Calculated properties

Within HSE06-D3(BJ)//r²SCAN+rVV10, the reaction O-Ti(C5H5)(NMe2)2* + H2O → O-Ti(C5H5)(NMe2)(OH)* + HNMe2 (co-reactant's ligand exchange; following O-H* + TiCp(NMe2)3 → O-Ti(C5H5)(NMe2)2* + HNMe2; the grafted Ti is bonded to one O of the surface) on α-cristobalite SiO₂(101) with a single-silanol surface concentration of 4.9 × 10¹⁴ cm⁻² (1.63 nm² cell) (remark: r2SCAN+rVV10 missed its lab check on barriers; a higher saddle may lie on the way; a lower path may exist) is found to have an E_act (adsorbed reactants → TS) of 0.99 eV, a ΔE‡ relative to separated reactants of 0.23 eV and an E(TS) − E(adsorbed products) of 0.65 eV.
The etch step (*Si)GeH2Cl + H2O(g) → *SiH + GeH2Cl(OH)(g) (H2O breaking the last Ge-Si back bond) on hydrogen-terminated silicon (111) with one Si-H bond per top-layer atom (1.15 nm² cell) was studied in r²SCAN+rVV10 (remark: this method missed its lab check on barriers; a lower path may exist), where its E_act (adsorbed reactants → TS) equals 1.77 eV, its E(TS) − E(separated reactants) equals 1.53 eV and its E(TS) − E(adsorbed products) equals 1.46 eV.
The etch step (*N)2(*NH)Si(OH) + HF(g) + H2O(g) → (*N)2SiF(OH)···*NH2 + H2O(g) (HF adding across the Si-N back bond (to *NH), with H2O as the proton's relay) on (0001)-oriented β-Si₃N₄ covered by NH₂ and NH species at respective areal densities of 6.0 and 6.0 per nm² (1.50 nm² cell) was studied in r²SCAN+rVV10 (remark: this method missed its lab check on barriers; a proton is already shared or passed in the adsorbed state), where its E_act (adsorbed reactants → TS) equals 1.38 eV.
The reaction O-AlBr2* + H2O → O-AlBr(OH)* + HBr (co-reactant's ligand exchange; following O-H* + AlBr3 → O-AlBr2* + HBr; the grafted Al is bonded to one O and two OH of the surface) on hydroxylated α-Al2O3(0001), with 15.3 bridging OH per nm² (1.37 nm² cell) was studied in RPBE//r²SCAN+rVV10 (remark: r2SCAN+rVV10 missed its lab check on barriers; a lower path may exist; the saddle may be that of another motion), where its barrier height referenced to the adsorbed state equals 0.36 eV, its apparent activation energy (TS relative to the separated reactants) equals 0.11 eV and its reverse barrier (from the adsorbed state) equals 0.24 eV.
The reaction InMe2* → InMe* + Me* (further dissociation; following InMe3 → InMe2* + Me*; the grafted In is bonded to two Ge of the surface) on bare Ge(100), with buckled dimers (p(2×2)) (1.28 nm² cell) was studied in HSE06-D3(BJ)//r²SCAN+rVV10 (remark: not checked against measurements), where its activation barrier equals 0.34 eV and its Ea,rev equals 1.06 eV.
The reaction In(CH3)2* → InCH3* + CH3* (decomposition of an adsorbed fragment; the group's CH3 moves to a surface Si atom that is three or more bonds from its site, and its In atom bonds to a surface Si atom that is two bonds from its site) at the two atoms of one dimer (Si-In(CH3)2 and Si-CH3) on otherwise clean Si₀.₅Ge₀.₅(001)-(2×1) coherently strained to Si (−2.0% strain) (2.36 nm² cell) was studied in RPBE//r²SCAN+rVV10 (remark: r2SCAN+rVV10 missed its lab check on barriers; a state with two lone dangling bonds may have a lower, spin-polarized form; one random arrangement of the alloy), where its forward barrier from the beginning of the reaction path equals 0.22 eV and its Ea,rev equals 1.22 eV.